DFT results

- W Σ13(510) GB with interstitial Si at site 1: r2SCAN (our DFT code, on a learned potential's structure) area-specific resistance 1.193 fΩ m²
- P for Si in plane 2 (site 4, with 2 Ti and 3 Si as neighbours) at a contact of amorphous Ti0.50Si0.50 on Si, sample 23: PET-MAD (a learned potential, unrelaxed) segregation energy relative to the bulk -0.167 eV
- a Σ7 twist (0001) grain boundary in Ru with O in hole 1, in a 2-fold cell: PET-MAD (a learned potential) segregation energy per defect -1.13 eV, excess volume per unit grain boundary area 0.171 Å
- Σ13(320) grain boundary in Mo with O in hole 1 and its roomy atom taken out and S for its tight atom: PET-MAD (a learned potential) segregation energy per defect -2.33 eV, grain boundary excess energy -0.249 J/m², excess volume per unit grain boundary area 0.854 Å
- O/Ru(0001) (1 L O2 at 250 K): kinetic Monte Carlo on PET-MAD (a learned potential) O* coverage 0.34 ML
- Ge-site Sb impurity in the amorphous overlayer of the Ti0.50(Si,Ge)0.50/Si0.5Ge0.5 contact (wide sample #3, site #17, neighbors Ti ×5, Ge ×1, Si ×3): DFT (r2SCAN) dopant-induced volume change ΔV 7.80 Å^3, residual energy after dopant removal 0.0012 eV, absolute residual volume change after dopant removal 0.066 Å^3
- B hopping along O-Si⁴⁺-O at a Si(111)/SiO2 interface, model A (around 5: Si-O-Si 124° and 117°): PET-MAD (a learned potential) formation energy with the atom's chemical potential taken in crystalline Si 2.29 eV, ΔE of the hop 0.741 eV
- a Σ9(221) grain boundary in Ir with Si in hole 1: LDA (SIESTA, on a learned potential's structure, single-ζ) area-specific resistance 0.6804 fΩ m²
- substitutional P on Ge site 1 of plane 2, with 2 Ge and 2 Si nearest neighbors, in sample 2 of an amorphous Ti0.50(Si,Ge)0.50 contact to Si0.5Ge0.5: HSE06 with spin–orbit coupling segregation energy relative to the bulk -0.637 eV, change in electron Schottky barrier height -0.0891 eV
- a Σ11(113) grain boundary in Cu with C in hole 1, in a 2-fold cell: r2SCAN (VASP, on a learned potential's structure, coarse mesh) segregation energy per defect -0.949 eV
- Se_Si defect at film site 10 of Si/a-Ti0.50Si0.50 interface sample 8 (coordination environment: 7 Ti, 2 Si): a tunnelling model on r2SCAN (VASP, relaxed) common logarithm of the specific contact resistance ρc in Ω·cm² -9.19
- Si hopping along Ge(for Si²⁺)-O-Si²⁺ at a Si(001)/SiO2 interface, model A (across 10: Si-O-Si 139°) at +2.0% strain: r2SCAN (VASP, on a learned potential's structure, mesh: 2, spin orbit: False) ΔE of the hop 0.917 eV, energy barrier for the hop 2.15 eV